Calculated properties

compound  symmetry  case  method  remark  result
uncovered (100) face of copper  -  C atom (bonded to H, O and 2 C) of intact adsorbed iPrOH, 0.99 nm⁻² coverage  RPBE ΔSCF on r2SCAN+rVV10 geometries  not checked against measurements  core-level C 1s binding-energy shift (relative to C bonded to H, O and 2 C in gaseous iPrOH, after adding the adsorbate-free surface's work function) -0.99 eV
ordered Ga0.5Al0.5Sb  P-4m2  interstitial Mg, ordered phase of the alloy  hybrid DFT (HSE06)  a further charge may be stable; a lower state may be missing; the guest may have taken a host atom's site; this method missed its lab check  lowest stable charge 0.00 e
SiC  P63mc  substitutional Nb on the Si site at the Si-core vacancy-type Frank partial, 4H polytype, b = 1/4[0001], ξ along ⟨11-20⟩, faulted (0001) plane, lowest-energy core among those searched, 12.3 Å line length per defect  DFT (r2SCAN)  -  distance from Nb to its nearest atom (at the core, charge +1) 2.06 Å; Löwdin charge of Nb (at the core, charge +1) 1.22 e; distance of its best site from the core's centre (charge +1) 2.0 Å; excess Voronoi volume of its best site in the clean core (charge +1) 13.7 %
F-covered AlN(0001) (3 F per 4 topmost Al)  -  O atom (bonded to H and C, and to Al of the surface; donating an H bond to F) of intact adsorbed acetylacetone (enol), 1.00 nm⁻² coverage  r2SCAN+rVV10  the slab has an unscreened polarization field; a bond of the surface opens  bond length O-H 1.03 Å; bond length O-C 1.37 Å; bond length O-Al (to the surface) 1.93 Å; hydrogen-bond length from H to its acceptor (donated to F) 1.46 Å; height above the adsorbate-free surface's top heavy atom 0.1 Å
otherwise clean GaN(10-10), one Si in the nearest like top site (not bonded to the site)  -  reaction NH3(g) + CH3* → NH2* + CH4(g) (exchange with a surface group; the molecule's H atom bonds to the surface group's C atom, and the rest of the molecule stays on the surface) at a surface Ga atom, neighbouring N capped by H, 1.32 nm² simulation cell  RPBE//r2SCAN+rVV10  not checked against measurements; a barrierless path may exist; its electronic state is in doubt  activation barrier (from the adsorbed state) 1.07 eV; transition-state energy (relative to the separated reactants) -0.19 eV; reverse barrier (from the adsorbed products) 0.59 eV
zinc-blende SiGe  F-43m  Tc on Si's site, an ordered alloy, charge 0, spin 1/2, about D2d symmetry, nucleus: Si with 4 Ge at 2.40 Å, 7.85 Å from the atom with the most spin, mean of 8 alike  r2SCAN on HSE06 geometries  the isotropic part lacks core polarization  isotropic ²⁹Si hyperfine coupling a 0.87 MHz; axial ²⁹Si hyperfine coupling b (A∥ = a + 2b) 0.09 MHz
gas-phase ligand exchange Ta((CH3)3CN)(N(CH3)2)3 + Al(CH3)3 → Ta((CH3)3CN)(N(CH3)2)2(CH3) + Al(N(CH3)2)(CH3)2  -  -  r2SCAN-D4//ωB97X-D3(BJ)  not checked against measurements  reaction enthalpy at 298 K -0.8 kJ/mol
amorphous oxide of In and Ga in the atomic ratio 1:1  -  O atom (bonded to 1 In and 2 Ga; 3.99 Å from the defect) at interstitial H (charge +1; as a hydroxyl; nearest metals Ga at 2.4 Å, Ga at 2.4 Å, In at 2.8 Å, In at 2.9 Å and Ga at 3.0 Å)  DFT (r2SCAN)  such values missed their lab check; a learned potential made the glass; includes a lasting rearrangement of the glass  quadrupole coupling C_Q of ¹⁷O 4.88 MHz; field-gradient asymmetry η 0.23
α-cristobalite SiO2(101) with 4.9 single silanols per nm²  -  band of the O-H stretch of OH bonded to Si (the higher in wavenumber of 2 such; one mode per cell) at the reacting site after the step O-SiMe3* + Si2Cl6 → O-Si(SiCl3)Cl2* + SiMe3Cl (earlier: SiMe3(NMe2) binds at O-H and loses NMe2 as HNMe2; SiCl3 = trichlorosilyl), 1.6 nm² cell  DFT (PBEsol)  not checked against measurements; the product may have lower forms  infrared intensity (per cell, field normal to the surface) 74 km/mol
otherwise clean (10-10)-oriented GaN surface  -  reaction NH3(g) + C2H5* → NH2* + C2H6(g) (exchange with a surface group; the molecule's H atom bonds to the surface group's C atom, and the rest of the molecule stays on the surface) at a surface Ga atom, neighbouring N capped by H, 1.32 nm² simulation cell  ωB97M-V//r2SCAN+rVV10  not checked against measurements  adsorption energy before reaction (negative if bound) -1.66 eV; reaction energy (from the separated reactants to the separated products) -0.35 eV; reaction energy (from the separated reactants to the adsorbed products, before desorption) -0.23 eV
amorphous In-Ga-Zn oxide (In:Ga:Zn = 1:4:1)  -  Ga atom (bonded to 4 O at 1.80 to 1.89 Å), defect-free, quenched sample 6  HSE06 on r2SCAN geometries  such values missed their lab check; a learned potential made the glass; the sign means little, as η is near 1  quadrupole coupling C_Q of ⁷¹Ga -11.7 MHz
amorphous oxide of In and Ga in the atomic ratio 1:2  -  Ga atom (with a share of the trapped electrons; neighbours O at 1.90, 1.93 and 1.94 Å; nearest metal Ga at 2.62 Å; 1.71 Å from the defect) at an O vacancy with one H 2.3 Å away (charge -1; as H on metal; the missing O was bonded to 1 In and 3 Ga; the metals nearest to the vacant site are Ga at 1.6 Å, Ga at 1.7 Å, Ga at 2.3 Å, In at 2.7 Å and Ga at 3.3 Å)  DFT (r2SCAN)  such values missed their lab check; a learned potential made the glass; metals trap two of the electrons, and in HSE06 such forms are almost never as stable as charge +1; the sign means little, as η is near 1  quadrupole coupling C_Q of ⁷¹Ga 17.5 MHz; field-gradient asymmetry η 0.96
Mo2C  Pbcn  vacancy-assisted Be migration, replacing molybdenum, paired with a molybdenum vacancy, with a < c < b  RPBE on r2SCAN geometries  the same calculation in r2SCAN missed its lab check  activation energy of diffusion at a fixed vacancy concentration 2.11 eV
Cr at the Σ5 (310)[001] symmetric tilt grain boundary in bcc Mo  -  one solute atom per 0.78 nm²  RPBE  the same calculation in r2SCAN missed its lab check  segregation energy from a substitutional site in bulk Mo (negative if bound) (most stable site) -0.17 eV
amorphous In-Zn oxide (In:Zn = 2:1)  -  In atom (bonded to 6 O; 2.76 Å from the defect) at interstitial H (charge +1; as a hydroxyl; nearest metals In at 2.7 Å, In at 2.8 Å, Zn at 2.8 Å, In at 2.9 Å and In at 3.1 Å)  DFT (r2SCAN)  not checked against measurements; a learned potential made the glass; without the cell's charged background, about 0.2 eV higher per unit of positive charge; with the core hole its sign may differ  initial-state In 1s binding-energy shift (relative to its element's mean in the defect-free film) -0.28 eV; initial-state In 1s binding-energy shift (relative to the same atom without the defect) 0.13 eV
GaAs  -  Ga on the As site, minimum-energy configuration at every charge state  DFT (r2SCAN)  -  isotropic principal value of the elastic dipole (positive if it expands the crystal) (charge -2, Fermi level at the valence band top) 2.6 eV
amorphous oxide of Ga and Zn in the atomic ratio 2:1  -  O atom (bonded to 2 Ga and 1 Zn; 3.64 Å from the defect) at an O vacancy holding one H (charge +1; as H on metal; the missing O was bonded to 2 Ga and 1 Zn; nearest metals Ga at 1.7 Å, Zn at 1.8 Å, Ga at 3.0 Å, Zn at 3.3 Å and Ga at 3.5 Å)  LAK on r2SCAN geometries  such values missed their lab check; a learned potential made the glass  quadrupole coupling C_Q of ¹⁷O 5.06 MHz
protolytic elimination of HF from GaHF2 + H2 to form GaH2F in the gas phase  -  -  r2SCAN-D4//ωB97X-D3(BJ)  -  reaction enthalpy at 298 K 85.3 kJ/mol
OSG (SiCOH) with one methyl group per three Si atoms (modeled as Si30C10O55H30)  -  reaction Si-CH3 + CH3OH → Si-OCH3 + CH4 of one molecule with one Si-CH3 bond, at one 1.83 Å bond picked for a low product, with the attacked Si bonded to 3 O and 1 C, and the leaving C to 3 H and 1 Si at angles of 110°, 111° and 112° to the bond, in the product  r2SCAN+rVV10  the glass is a bond-switching model  distance from the attacked Si to the molecule's O 1.61 Å
gas-phase ligand exchange WH2Cp2 + Al(CH3)3 → WH2(CH3)Cp + Al(CH3)2Cp  -  -  ωB97X-D3(BJ)  -  reaction entropy at 298 K and 1 bar 37.0 J/(mol K)
gas-phase oxidative addition Cu(hfac) + N2H4 → Cu(hfac)(NH2)2  -  hfac: hexafluoroacetylacetonate  ωB97M-V//ωB97X-D3(BJ)  spin-contaminated  Eckart tunneling factor at the highest transition state (100 °C) 1.3; Eckart tunneling factor at the highest transition state (200 °C) 1.2; Eckart tunneling factor at the highest transition state (300 °C) 1.1; Eckart tunneling factor at the highest transition state (400 °C) 1.1
InP (F-43m) with 6.25% of the In atoms replaced by Pb (1.2×10²¹ cm⁻³)  -  regular array of uncharged dopant atoms, r2SCAN+rVV10-optimized cell of the undoped host, spin-orbit effects omitted  LAK on r2SCAN geometries  not checked against measurements; its carriers are neither clearly free nor bound  mean energy of the minority-spin Pb s level in the conduction band (above the valence band edge) 1.66 eV; bottom of the minority-spin Pb s level in the conduction band (above the valence band edge) 1.40 eV; top of the minority-spin Pb s level in the conduction band (above the valence band edge) 1.75 eV; filling of the minority-spin Pb s level in the conduction band 0.0 %; share on Pb of the minority-spin Pb s level in the conduction band 28 %
monoclinic HfO2(-111):S (3.1 S per nm² in place of O, initially bare)  -  recoil ejection of S from the surface, outermost S atom with 2 S-Hf bonds to the surface, 7.964 eV recoil along the outward surface normal, 1.31 nm² cell, 0 K, single trajectory  r2SCAN molecular dynamics  -  force pulling the S back (at 95.75 fs) 0.35 eV/Å
Ti  P63/mmc  substitutional La  PBEsol on r2SCAN geometries  not checked against measurements  solution energy (against bulk La) 1.58 eV
H-saturated diamond(100)-(2×1) (one H per dimer atom) bearing 2.0 adsorbed HCl per nm²  -  reaction HCl(g) → HCl(surface, split or whole), surface area of 1.01 nm² per cell  HSE06//r2SCAN+rVV10  r2SCAN+rVV10 missed its lab check on metals; a rebuilt layer, which a real surface needn't reach  mean reaction energy (from zero up to this coverage) 0.59 eV; mean reaction energy (from 1.0 per nm² up to this coverage) -0.12 eV
β-Si3N4(0001) covered with OH (6.0 nm⁻²) and NH (6.0 nm⁻²)  -  band of the rock of CH3 bonded to Si (mixed with the antisymmetric Si-C stretch of CH3 bonded to Si; the 2nd highest in wavenumber of 3 such; 2 modes per cell) at the reacting site after the step O-H* + SiMe3(NMe2) → O-SiMe3* + HNMe2, in-plane cell area of 1.5 nm²  r2SCAN+rVV10  not checked against measurements; the product may have lower forms  infrared intensity (per cell, field normal to the surface) 0.3 km/mol
gaseous TiF4(thf)  -  name: tetrafluoro(tetrahydrofuran)titanium  binary-encounter-Bethe (BEB) theory on G0W0 levels//ωB97X-D3(BJ)  not checked against measurements  total electron-impact ionization cross section at 100 eV 19.5 Å²; total electron-impact ionization cross section at 200 eV 16.9 Å²; total electron-impact ionization cross section at 500 eV 10.7 Å²; total electron-impact ionization cross section at 1000 eV 6.67 Å²
HfBr4 adsorbed on the Hf/N-terminated HfN(100) surface  -  -  optB88-vdW//rev-vdW-DF2  the same calculation in rev-vdW-DF2 missed its lab check  adsorption energy (negative if bound) -4.65 eV; formation energy (against Hf(s), HBr(g) and H2(g)) -10.45 eV
baddeleyite (ZrO2)  -  Nb–F defect pair (Nb_Zr–F_i), charge -1, spin 1/2, about C1 symmetry, nucleus: O with 1 Nb at 1.99 Å and 2 Zr at 2.07 to 2.08 Å, 1.99 Å from the atom with the most spin  hybrid DFT (HSE06)  -  principal ¹⁷O hyperfine value (smallest in size) -3.85 MHz; principal ¹⁷O hyperfine value (middle in size) 6.92 MHz; principal ¹⁷O hyperfine value (largest in size) 8.75 MHz; core-polarization part of the isotropic ¹⁷O hyperfine coupling 0.93 MHz
oxygen vacancy near the interface between a HfO2/SiO2 stack and Si0.75Ge0.25(001) strained to the silicon lattice  -  0.7 Å into the amorphous SiO2 from interface 1, the upper (001) face of Si0.75Ge0.25 against SiO2, total charge 0, reaction: Si-Si + HF → Si-F + H-Si  r2SCAN+rVV10  one path at one site in one model; not checked against measurements  energy of the initial state relative to the neutral site alone and HF in the gas -0.46 eV; energy of the transition state relative to the neutral site alone and HF in the gas 0.63 eV
gas-phase abstraction MoH2(EtCp)2 + OH → MoH2(cyclo[C(CH2CH2)CHCHCHCH])(EtCp) + H2O  -  -  PW6B95-D3(BJ)//ωB97X-D3(BJ)  the same calculation in ωB97M-V missed its lab check on activation energies  activation enthalpy at 298 K (from separated reactants, doublet path) -5.0 kJ/mol
dissociation of adsorbed SiClOCH3 into adsorbed SiOCH3 and adsorbed Cl on the Si-terminated (021) surface of ZrSi2 (c < a < b setting)  -  -  RPBE//rev-vdW-DF2  -  activation barrier from the adsorbed reactant 0.62 eV